## GeH4 oxidative addition at the iridium center of Ir(acac)(CO)2 yielding IrH(GeH3)(acac)(CO)2 in the gas phase, acac: acetylacetonate
ωB97X-D3(BJ) results
Hirshfeld charge on the Ir in the first reactant: 0.09 e
Ge-H distance (reacting bond in the second reactant): 1.53 Å
Ge-H Mayer bond order (reacting bond in the second reactant): 0.96
Hirshfeld charge on the Ge in the second reactant: 0.24 e